Computed values

formula  system  method  remark  result
gas-phase dissociation GaHMeCl → GaHCl + CH3  -  PBE0-D3(BJ)//ωB97X-D3(BJ)  not checked against measurements  bond strength (BDE, 0 K) 3.10 eV
Li adatom on free-standing 1H-MoS2 monolayer with a Mo monovacancy  transition-state structure for through-plane migration across the sheet  r²SCAN+rVV10  -  absolute out-of-plane displacement from the sheet mid-plane 1.94 Å; net Bader charge of Li 0.87 e; Hirshfeld spin population of Li, N↑ − N↓ 0.00 μB; total magnetisation 1 μB; minimum Li–S distance 2.21 Å; energy cost of deforming the sheet 0.45 eV
BH3 adsorbed on Rh(111)  -  rev-vdW-DF2  this method missed its lab check  adsorption energy E_ads (negative = bound) -2.69 eV
Si(100)-(2×1), with one I on each dimer atom  etch step (*Si)2(*SiI)SiI + HI(g) → (*Si)2SiI2 + *SiHI (HI breaking the Si-Si dimer bond), 1.18 nm² cell  r²SCAN+rVV10  includes the strain of a crowded layer  ZPE correction to the activation energy from the adsorbed state 0.02 eV; ΔZPE‡ (separated reactants → TS) 0.04 eV; zero-point correction to the adsorption energy before reaction 0.02 eV; zero-point correction to ΔE_r, infinitely separated reactants to product 0.06 eV
the gas-phase reaction AlH3(PMe3) → AlH3 + PMe3  -  a collision-limit estimate on r²SCAN-D4//PBE0-D3(BJ)  not checked against measurements  upper-bound log10 k(p→∞) at 200 °C, with k in s⁻¹ 3.6; upper-bound log10 k(p→∞) at 300 °C, with k in s⁻¹ 5.9; upper-bound log10 k(p→∞) at 400 °C, with k in s⁻¹ 7.5
zinc-blende SiGe  complex formed by a fluorine interstitial and a vacancy on the germanium sublattice (F_i–V_Ge), alloy with ordered site occupancy, spin-only moment 0 μ_B at charge state +1, 1 μ_B at charge state 0  r2SCAN meta-GGA  the same atoms are lower as another defect; one charge is never the lowest (negative U); one charge would lose its carrier to a band; such values missed their lab check  reorganization energy in charge state +1, from the optimized geometry of charge state 0 0.11 eV; Huang–Rhys factor on the q = +1 potential energy surface, starting from the q = 0 structure 9.0; energy of the effective phonon mode at charge +1, 1D configuration coordinate for the +1/0 transition 12 meV; reorganization energy in charge state 0, from the optimized geometry of charge state +1 0.13 eV; Huang–Rhys factor on the q = 0 potential energy surface, starting from the q = +1 structure 9.8; energy of the effective phonon mode at charge 0, 1D configuration coordinate for the +1/0 transition 13 meV
bare Cu(111) surface  ordered monolayer of the phosphonic acid C8H19O3P (R-PO(OH)2 → RPO3* + H2, R = octyl), packing density 3.64 molecules/nm², 1 per supercell  optB88-vdW on rev-vdW-DF2 geometries  this kind of calculation missed its lab check; such changes were mostly too negative; noisy by about 0.05 eV  overlayer-induced change in work function ΔW -0.68 eV
an isolated pair of neutral Cl and Bi atoms  lowest electronic state found, relative to the separate atoms  scalar-relativistic LDA  not checked against measurements; lacks spin-orbit coupling, which matters here  interaction potential at an internuclear distance of 1.6 Å 12.30 eV; interaction potential at an internuclear distance of 1.8 Å 2.472 eV; interaction potential at an internuclear distance of 2 Å -1.854 eV; interaction potential at an internuclear distance of 2.2 Å -3.522 eV